First-principles data

| formula | symmetry | case | theory | remark | result |
|---|---|---|---|---|---|
| AlH3Cl* ⟶ AlH2Cl* + H* at the Al-terminated (110) facet of γ-phase TiAl | - | - | r2SCAN+rVV10//rev-vdW-DF2 | this method puts whole depositions too far uphill; a bond is so stretched that an adsorbate may be little more than its pieces; the slab's lower magnetic state isn't used | reaction energy for separately adsorbed reactants and products -0.31 eV |
| the Al vacancy on Al/Hf-terminated CrB-type HfAl(111) | - | ideal cut, lowest-energy termination | GGA-PBEsol | not checked against measurements | effective formation energy with chemical potentials set by the stoichiometric bulk crystal at 300 °C 0.94 eV |
| W2CoB2 | Immm, No. 71 | J ⟂ [100] within the (001) surface plane, single crystal, Fuchs-Sondheimer-type diffuse surfaces with p = 0 | r2SCAN + a Boltzmann size-effect model | not checked against measurements; its bulk resistivity comes from a calculation that missed its lab check | 295 K resistivity of a 5 nm-thick film 18.8 μΩ-cm; 295 K resistivity of a 10 nm-thick film 16.2 μΩ-cm; 295 K resistivity of a 20 nm-thick film 14.8 μΩ-cm |
| Zr2InC MAX phase | - | - | r2SCAN + Boltzmann transport with electron-phonon scattering | this method missed its lab check on Hall coefficients for a constant mean free path; so anisotropic that a polycrystal's value can lie far from the mean | ordinary low-field Hall coefficient RH for B ∥ a at 295 K (negative for electrons) -0.075 ×10⁻¹⁰ m³/C; low-field ordinary Hall coefficient RH at 295 K for B ∥ c 2.87 ×10⁻¹⁰ m³/C; directionally averaged low-field Hall coefficient R0 at T = 295 K 0.905 ×10⁻¹⁰ m³/C; phonon-limited μH at 295 K (from directional averages) 6.0 cm²/Vs |
| adsorbate-free Mo(110) | - | reaction MoCl4* → MoCl3* + Cl* (further dissociation; following MoCl5 → MoCl4* + Cl*; the grafted Mo is bonded to four Mo of the surface), surface supercell of 1.12 nm² | RPBE//r2SCAN+rVV10 | not checked against measurements | energy of reaction to the product, lowest-energy site found 0.22 eV |
| amorphous SiO2 | - | one CO2 molecule, at one cell's bottleneck, in a ring of 9 Si and 9 O atoms, centred 2.2 Å from the nearest atom of the undisturbed glass, closest contact C to O 2.49 Å | r2SCAN+rVV10 | a learned potential made the glass | jump distance 3.3 Å; maximum net displacement of a glass atom in the jump over the barrier 0.3 Å; single-jump Ea from the less stable side (coarser settings) 0.09 eV; single-jump Ea from the more stable side (coarser settings) 0.63 eV |
| CH3CCHC(CH2)O on the mixed cobalt/silicon-terminated CoSi (100) surface | - | - | optB88-vdW//rev-vdW-DF2 | the same calculation in rev-vdW-DF2 missed its lab check | E_form (ref. CH4(g), H2O(g), H2(g)) 4.36 eV |
| diamond (carbon) | - | substitutional F impurity (F_C), charge -2, spin 1/2, about Cs symmetry, nucleus: C with 4 C at 1.53 to 1.55 Å, 2.33 Å from the atom with the most spin, mean of 2 alike | r2SCAN on HSE06 geometries | in a test radical the isotropic part was over 25% off the all-electron value | isotropic ¹³C hyperfine coupling constant 33.7 MHz; axial component b of the carbon-13 hyperfine tensor (A∥ = a + 2b) 3.22 MHz |
| gas-phase dissociative electron attachment e⁻ + InCl(NMe3) → In(NMe3) + Cl⁻ | - | - | B2GP-PLYP-D3(BJ)//ωB97X-D3(BJ) | not checked against measurements | thermodynamic threshold (T = 0 K) 1.08 eV |
| wurtzite zinc oxide | - | Au replacing Zn (Au_Zn) | DD-RSH-CAM | this method missed its lab check on levels | zero-phonon line energy E_ZPL for capture of an electron by the defect with charge +1 2.43 eV; reorganization energy for electron capture by the q = +1 defect 0.68 eV; mean phonon energy ħω for electron capture at q = +1 55 meV; S (Huang–Rhys, lower bound) for e⁻ capture at q = +1 12.4; classical barrier for electron capture by multiphonon emission at a center of charge +1 1.13 eV; photoluminescence peak energy for radiative recombination of a conduction-band electron with the defect in charge state +1 1.75 eV |
| gas-phase reaction Al(N(CH3)2)2Cp → Al(N(CH3)2)2 + Cp | - | - | a collision-limit estimate on r2SCAN-D4//PBE0-D3(BJ) with Lindemann falloff | not checked against measurements | upper-limit log10 k (k in s⁻¹) at 300 °C with 100 Pa of N2 as bath gas -7.1 |
| rutile SnO2 | P42/mnm | Ta on Sn's site next to a vacancy of Sn, charge -3, atom: O with 1 Ta at 1.83 Å and 1 Sn at 1.99 Å, 1.8 Å from the defect | r2SCAN ΔSCF | such values missed their lab check | O 1s BE shift vs. pristine crystal -1.54 eV; initial-state component of the oxygen 1s XPS chemical shift, referenced to the defect-free host -1.46 eV; ΔEB(O 1s) due to final-state effects (vs. the pristine host) -0.08 eV |
| Cl/Si(001)-(2×1) | - | reaction H2(g) + Cl* → H* + HCl(g) (exchange with a surface group; the two bonds swap partners) at a surface Ge atom next to Ge, surface supercell of 2.36 nm² | HSE06-D3(BJ)//r2SCAN+rVV10 | not checked against measurements | adsorption energy before reaction (negative if bound) -0.05 eV; energy of the separated products relative to the separated reactants 0.50 eV; E_rxn with the gaseous product still adsorbed, relative to the separated reactants 0.28 eV; product desorption energy 0.23 eV |
| Pca2₁ ZrO2 with 6.25% Ce on the cation sites | - | (111) epitaxial film, biaxial strain of -2%, alloy modelled by one Zr30Ce2O64 SQS, spatially uniform switching via a tetragonal structure | GGA-PBEsol | the same calculation in r2SCAN+rVV10 missed its lab check; real films switch at far lower fields | forward-switching intrinsic Ec, from the steepest gradient of the energy–polarization path 7.7 MV/cm; intrinsic Ec from the steepest slope of the path (backward) 6.7 MV/cm |
| F in place of one Ti atom 2.8 Å below the Si/Ti-terminated C54-TiSi2(131) surface | - | axes a < b < c, F relaxes off the site | rev-vdW-DF2 | this method missed its lab check on pure metals; a host atom moved far off its site; reference state: a host atom moved far off its site | segregation energy E_seg with respect to the same type of site at a depth of 4.6 Å (negative if this site is favoured) -0.40 eV |
| unsupported (001) nanosheet comprising 6 cationic layers of orthorhombic Pca21-HfO2 | - | c as the polar axis, O exchanged for F on the negative surface and F⁻ adsorbed on the positive surface, 3 of each per 1×2 cell of area 52 Å² | HSE06 on r2SCAN+rVV10 geometries | not checked against measurements; includes the effect of the field from its faces' net charge; it may have no barrier to the lower form; rough, as the bare film leaves this phase; only metastable | reaction energy per pair of surface charges added to the bare film, consuming HF and releasing H2O (negative = favorable) -1.944 eV |